Calculated properties

With r2SCAN, we obtain for CeNiPaS₄ (P1̄) a magnetisation μ_0M of 0.078 T.
With r2SCAN, we obtain for 6H-Ba₃CeRu₂O₉ an average atomic basin volume of barium from Bader analysis of 22.9 Å^3, an average atomic basin volume of cerium from Bader analysis of 14.9 Å^3, an average atomic basin volume of ruthenium from Bader analysis of 10.3 Å^3 and an average atomic basin volume of oxygen from Bader analysis of 13.0 Å^3.
With r2SCAN, we obtain for ScNiGa₄ (Cmcm) an atomic volume of 15.8 Å³/atom.
With r2SCAN, we obtain for pyrochlore Cd₂Re₂O₇ a V_zz(Cd) of -18.6 ×10²¹ V/m², a quadrupole asymmetry parameter for cadmium of 0.16, a V_zz(Re) of -10.1 ×10²¹ V/m², a quadrupole asymmetry parameter for rhenium of 0.04, a magnitude of e²qQ/h at the Re site of 472 MHz and a highest ν_NQR(Re) of 142 MHz.
With r2SCAN+rVV10, we obtain for ZnIn₂SeS₃ (P1) a B/G of 1.97, a longitudinal sound velocity v_L of 3.88 km s⁻¹, a shear-wave speed c_s of 2.14 km s⁻¹, a mean sound speed of 2.38 km s⁻¹, a Θ_D of 244 K and a minimum lattice thermal conductivity of 0.54 W/(m K).
With r2SCAN, we obtain for NaScS₂ (R3̄m) a m_h* (ab plane) of 0.52 mₑ and a c-axis hole effective mass of 5.6 mₑ.
Calculations on YNbO2(SeO3)2 (Cmce) with r2SCAN yield an electron effective mass along the a axis of 0.88 mₑ.
With r2SCAN+rVV10, we obtain for CaSn₂Sb₂ (Cmcm) a reflectance at 450 nm of 66 %, a reflectance at 550 nm of 71 %, a reflectance at 633 nm of 73 % and a reflectance at 650 nm of 72 %.
Calculations on Mn₁₅SnO₂₄ (R3̄) with r2SCAN+U yield an atomic volume of 10.8 Å³/atom.
With r2SCAN+rVV10, we obtain for ordered Hf₀.₇₅Zr₀.₂₅Bi (Pmmn) a plasma frequency of 4.29 eV, a Fermi velocity v_F (rms) of 5.65 ×10⁵ m/s, a resistivity–mean free path product (ρλ) of 16.1 ×10⁻¹⁶ Ω m², a minimum plasma frequency of 3.61 eV, a max. plasma freq. of 4.59 eV and a ρ_0λ along the best axis of 14.3 ×10⁻¹⁶ Ω m².
Calculations on La3Cu4Si4 (Immm) with r2SCAN yield a stiffness coefficient c11 of 193 GPa, a stiffness coefficient c12 of 46.3 GPa, a stiffness coefficient c13 of 64.7 GPa, a stiffness coefficient c22 of 161 GPa, a stiffness coefficient c23 of 64.1 GPa and a stiffness coefficient c33 of 172 GPa.
Calculations on Sc3PdAu2In3 (P-62m) with r2SCAN yield a magnitude of e²qQ/h at the Pd site of 120 MHz, a highest ν_NQR(Pd) of 36.0 MHz, a V_zz(In) of 5.00 ×10²¹ V/m², a quadrupole asymmetry parameter for indium of 0.05, a magnitude of e²qQ/h at the In site of 93.3 MHz and a highest ν_NQR(In) of 15.5 MHz.